Computed values

compound	theory	remark	thermochemical threshold energy at 0 K [eV]
formation of the AsH(SH)⁺/H⁻ ion pair in electron collisions with free AsH2(SH) molecules	r²SCAN-D4//ωB97X-D3(BJ)	not checked against measurements	10.25